Computed values

r2SCAN run on Mg2V2O7 (C2/m) finished: electron mass (at 8° from a) = 1.2 m_e, electron mass (at 8° from the normal to the ab plane) = 8.0 m_e, electron mass (along b) = 30 m_e
r2SCAN run on Fr4Pd(PO4)2 (P-1) finished: electron mass (at 12° from [10−1]) = 21 m_e
r2SCAN run on H₆O₁₀Rb₂STe (P2₁/c) finished: electron mass (at 14° from c) = 0.87 m_e, electron mass (across that direction) = 0.95 m_e
r2SCAN+rVV10 run on Cs₂HgBr₄ (cesium tetrabromomercurate) (Pnma) finished: electron mass (along b) = 0.43 m_e, electron mass (along a) = 0.64 m_e, electron mass (along c) = 0.76 m_e
r2SCAN run on YAgTe2O8 (I-4) finished: electron mass (in the ab plane) = 0.39 m_e, electron mass (along c) = 0.41 m_e
r2SCAN+U run on F₈HgNi₂Zn (Cmmm) finished: electron mass (along b) = 0.51 m_e, electron mass (along c) = 0.54 m_e, electron mass (along a) = 0.59 m_e
r2SCAN run on CoKS₃Ti (P2₁/m) finished: electron mass (along b) = 0.54 m_e, electron mass (at 14° from [101]) = 1.6 m_e, electron mass (at 8° from [10−1]) = 6.8 m_e
r2SCAN run on C₄Mg₃O₁₂Pb (R32) finished: electron mass (in the ab plane) = 2.8 m_e, electron mass (along c) = 4.9 m_e